formula	symmetry	system	theory	remark	result
calcium germanide Ca5Ge3	I4/mcm	relaxed using the r2SCAN functional	LAK + Boltzmann transport with a constant mean free path	the same calculation in r2SCAN missed its lab check; the structure isn't fully relaxed; its Fermi surface is small, so slight doping could change this greatly; a component's sign depends on the scattering that is assumed	ordinary Hall coefficient R_0 at 295 K in a weak field parallel to a (negative for electron-like carriers) 33.0 ×10⁻¹⁰ m³/C; initial slope dρ_H/dB of the ordinary Hall resistivity at 295 K for B ∥ c (negative if electron-like) -111 ×10⁻¹⁰ m³/C; ordinary R_H at 295 K (low-field limit, directional average, negative if electron-like) -14.9 ×10⁻¹⁰ m³/C
intermetallic ScPtGa	Pnma	structure optimized with r2SCAN, axes chosen so that c > a > b	r2SCAN+SOC + Boltzmann transport with a constant mean free path	the same calculation in r2SCAN missed its lab check; a component's sign depends on the scattering that is assumed; so anisotropic that a polycrystal's value can lie far from the mean	ordinary Hall coefficient R_0 at 295 K in a weak field parallel to a (negative for electron-like carriers) 3.61 ×10⁻¹⁰ m³/C; 295 K ordinary Hall coeff. (low field, B along b, − for electrons, + for holes) -0.423 ×10⁻¹⁰ m³/C; initial slope dρ_H/dB of the ordinary Hall resistivity at 295 K for B ∥ c (negative if electron-like) -0.627 ×10⁻¹⁰ m³/C; ordinary R_H at 295 K (low-field limit, directional average, negative if electron-like) 0.854 ×10⁻¹⁰ m³/C
intermetallic Ca3Ga5	Cmcm	r2SCAN-optimized geometry with lattice parameters a < b < c	PBEsol + Boltzmann transport with a constant mean free path	the same calculation in r2SCAN missed its lab check; so anisotropic that a polycrystal's value can lie far from the mean	ordinary Hall coefficient R_0 at 295 K in a weak field parallel to a (negative for electron-like carriers) 0.095 ×10⁻¹⁰ m³/C; 295 K ordinary Hall coeff. (low field, B along b, − for electrons, + for holes) 8.84 ×10⁻¹⁰ m³/C; initial slope dρ_H/dB of the ordinary Hall resistivity at 295 K for B ∥ c (negative if electron-like) 8.13 ×10⁻¹⁰ m³/C; ordinary R_H at 295 K (low-field limit, directional average, negative if electron-like) 5.69 ×10⁻¹⁰ m³/C
hafnium indium carbide MAX phase	-	relaxed using the r2SCAN functional	PBEsol + Boltzmann transport with a constant mean free path	the same calculation in r2SCAN missed its lab check; the mean Hall coefficient's sign depends on the scattering that is assumed; so anisotropic that a polycrystal's value can lie far from the mean	ordinary Hall coefficient R_0 at 295 K in a weak field parallel to a (negative for electron-like carriers) 0.660 ×10⁻¹⁰ m³/C; initial slope dρ_H/dB of the ordinary Hall resistivity at 295 K for B ∥ c (negative if electron-like) 3.81 ×10⁻¹⁰ m³/C; ordinary R_H at 295 K (low-field limit, directional average, negative if electron-like) 1.71 ×10⁻¹⁰ m³/C